We ran r²SCAN on Cd substituting for Pd in pyrite-type PdN2 (Pa-3) (6.25% Cd) (remark: doubtful) and found that its change in volume per atom is 1.795 %.
When a substitutional N impurity at the O site (N(O)) (next to 2 Bi) in tetragonal Bi₄BaO₆Br₂ (I4/mmm, tetragonal) (on 1 of 12 sublattice sites) is calculated with r2SCAN+D3(BJ)-ATM, the density of states within about 0.4 eV of the Fermi level is 0.149 states/eV per atom.
When the monoclinic Pb₃S₂Se (010) surface (P2₁/m, monoclinic) (t_film = 4.2 Å) is calculated with HSE06, the theoretical band gap is 2.33 eV.
When a neutral Fr monovacancy (V(Fr)) in tetragonal LiFrPo (P4/nmm, tetragonal) (vs. pure elements, 24 atoms/cell) is calculated with r2SCAN+D4, the defect formation energy is 2.64 eV.
We ran HSE06 on the (11-20) surface of La2AsSb (P63/mmc) (11.0 Å film) and found that its electron affinity is 3.53 eV.
When a substitutional Li impurity at the Cu site (Li(Cu)) (site 3 of 3) in orthorhombic SnCu₄Y₂Ge₃ (C222, orthorhombic) (on 1 of 12 sublattice sites) is calculated with r²SCAN, the substitution energy is -0.09 eV.
We ran PBEsol on orthorhombic B₄AlSbP₂As₂ (Imm2, orthorhombic) (remark: doubtful: the cell and its end members may not have kept one structure) and found that its energy of mixing from B4AlP3As2 and B4AlSb3As2 in the Imm2 structure is 5.129 meV/atom.
When orthorhombic NbYN₂O (Ima2, orthorhombic) is calculated with HSE06, the theoretical band gap is 2.17 eV.
When the cubic Al₁₂Re (001) surface (Im3̄, cubic) (t_film = 11.2 Å) is calculated with LDA, the density of states within about 0.2 eV of the Fermi level is 0.394 states/eV per atom.
We ran PBEsol on the cubic InZnPt (110) surface (F4̄3m, cubic) (t_film = 10.9 Å) and found that its surface energy is 1.03 J/m².
We ran LDA on MnPtSe3S (Pm) (remark: doubtful: it includes the strain energy of another functional's geometry) and found that its energy of formation is -0.36 eV per atom.
When a substitutional Bi impurity at the Sb site (Bi(Sb)) in orthorhombic Al₂Zr₅Sb (Fmmm, orthorhombic) (on 1 of 4 sublattice sites) is calculated with PBEsol, the density of states within about 0.4 eV of the Fermi level is 1.100 states/eV per atom.
We ran HLE16 on a neutral C-on-N antisite in C3N (Cmmm) (32-atom cell) (remark: doubtful: the moment doesn't fit the electron count, so bands are partly filled on this k-mesh) and found that its net spin moment of the cell is 0.552 μB and its largest spin moment on one atom is 0.342 μB.
When monoclinic Zr₄CO (P2/m, monoclinic) is calculated with PBEsol, the volume is 16.2 Å³ per atom.
We ran r²SCAN on a (001)-oriented film of Ni₃Rh₂ (t_film ≈ 13 Å, surface ∥ parent {110}_cubic, outermost Ni → Co) and found that its work function is 4.41 eV.
When the hexagonal Bi₂PdY₆ (101̄0) surface (P6̄2m, hexagonal) (t_film = 7.2 Å) is calculated with r²SCAN, the work function is 3.12 eV.
When Br substituting for C in CV2 (P-3m1) (1 in 9) is calculated with PBEsol, the density of states within about 0.4 eV of the Fermi level is 0.700 states/eV per atom.
When neutral Pt on the Ti site (Pt(Ti)) in orthorhombic AlPtMo₅Ti (Pmm2, orthorhombic) (vs. pure elements, 32 atoms/cell) is calculated with PBEsol, the defect formation energy is 0.26 eV.
We ran r2SCAN+SOC on tetragonal InPd₂Th₂ (P4/mbm, tetragonal) and found that its density of states within about 0.4 eV of the Fermi level is 0.647 states/eV per atom.
We ran PBEsol on the (001) surface of Cr2AgS4 (C2/m) (15.8 Å film) and found that its surface energy is 1.02 J/m².
We ran r²SCAN on the tetragonal Cu₂PtCo (100) surface (I4/mmm, tetragonal) (t_film = 5.5 Å) and found that its mean distance to the nearest neighbour is 2.554 Å, its distance between the film's outermost nuclei is 3.626 Å and its shortest distance between two atoms is 2.541 Å.
When neutral Ir on the Zn site (Ir(Zn)) (next to 4 Au, 2 Ir and 6 Zn) in monoclinic Zn₅Au₂Ir (C2/m, monoclinic) (vs. pure elements, 32 atoms/cell) is calculated with HSE06 (remark: doubtful: it includes the strain energy of another functional's geometry), the defect formation energy is 0.83 eV.
We ran PBEsol on neutral Pt on the Pd site (Pt(Pd)) in cubic Pd₃PtFe₁₂ (Im3̄m, cubic) (vs. pure elements, 32 atoms/cell) and found that its defect formation energy is -0.57 eV.
We ran HSE06 on the orthorhombic Ga₂Co₃Mn (010) surface (Cmmm, orthorhombic) (t_film = 5.9 Å) and found that its largest spin moment on one atom is 3.490 μB.